Simulation summary

Cs2PtAs2 (Cmcm) was studied in DD-r2SCANH with spin-orbit coupling, where its lowest direct band-to-band transition energy minus band gap in DD-r2SCANH equals 0.18 eV.

Within DD-r2SCANH, NaV3O6(SO4)2 (#155) is found to have a lowest direct band-to-band transition energy minus band gap in DD-r2SCANH of 0.13 eV.

Rb2PbBr2Cl4 (#139) was studied in DD-r2SCANH with spin-orbit coupling, where its lowest direct band-to-band transition energy minus band gap in DD-r2SCANH equals 0.00 eV.

rock salt beryllium monoxide was studied in DD-r2SCANH, where its lowest direct band-to-band transition energy minus band gap in DD-r2SCANH equals 0.32 eV.

Within DD-r2SCANH with spin-orbit coupling, Cs2SnO2Se (#63) is found to have a lowest direct band-to-band transition energy minus band gap in DD-r2SCANH of 0.00 eV.

ordered K0.5Li1.5Te (#129) was studied in DD-r2SCANH with spin-orbit coupling, where its lowest direct band-to-band transition energy minus band gap in DD-r2SCANH equals 0.00 eV.

Within DD-r2SCANH, NaH2BS3O12 (#5) is found to have a lowest direct band-to-band transition energy minus band gap in DD-r2SCANH of 0.00 eV.

Within DD-r2SCANH with spin-orbit coupling, CsLuO2 (#194) is found to have a lowest direct band-to-band transition energy minus band gap in DD-r2SCANH of 0.40 eV.

Within DD-r2SCANH with spin-orbit coupling, matlockite-type bismuth(III) oxyiodide is found to have a lowest direct band-to-band transition energy minus band gap in DD-r2SCANH of 0.08 eV.

chalcopyrite BeSiP2 was studied in DD-r2SCANH, where its lowest direct band-to-band transition energy minus band gap in DD-r2SCANH equals 0.00 eV.

Within DD-r2SCANH with spin-orbit coupling, ZrCuSiAs-type LaZnAsO is found to have a lowest direct band-to-band transition energy minus band gap in DD-r2SCANH of 0.00 eV.

Rb2ThF6 (#189) was studied in DD-r2SCANH with spin-orbit coupling, where its lowest direct band-to-band transition energy minus band gap in DD-r2SCANH equals 0.14 eV.